Calculated properties

compound	space group	case	functional	result
WSnS4	-	substitutional Cr impurity at the Sn site (Cr_Sn) in a sheet, 1 in 6	BLYP	work function 5.6 eV
magnesium peroxide(110)	Pa-3, cubic	3.4 Å film	HSE06	ionization potential 7.1 eV